HgAsP in #160 | r²SCAN and r²SCAN+rVV10 | ω$_{LO}$,max 428 cm^-1
LaTiTaO$_6$ in #33 | r2SCAN meta-GGA | ω$_{LO}$,max 853 cm^-1
lithium indium molybdate (LiInMo$_2$O$_8$) in #15 | r2SCAN meta-GGA | ω$_{LO}$,max 972 cm^-1
Mg$_3$CdS$_4$ in #215 | r2SCAN meta-GGA | ω$_{LO}$,max 412 cm^-1
Cs3MnCl5 in I4/mcm | r²SCAN+U+rVV10 and HSE06 | ω$_{LO}$,max 323 cm^-1
GaSiAsS in P3m1 | r²SCAN and r²SCAN+rVV10 | ω$_{LO}$,max 459 cm^-1
Ag$_3$Mg$_2$SbO$_6$ in #151 | r2SCAN meta-GGA | ω$_{LO}$,max 727 cm^-1
potassium phosphide (K$_3$P) in #194 | r²SCAN and r²SCAN+rVV10 | ω$_{LO}$,max 210 cm^-1
double perovskite strontium yttrium niobate | r2SCAN meta-GGA | ω$_{LO}$,max 706 cm^-1
samarium arsenate (SmAsO$_4$) in #141 | r2SCAN meta-GGA | ω$_{LO}$,max 926 cm^-1
La$_4$Al$_6$O$_{15}$ in #15 | r2SCAN meta-GGA | ω$_{LO}$,max 919 cm^-1
In3MoO7 in P21 | r²SCAN+U and HSE06 | ω$_{LO}$,max 907 cm^-1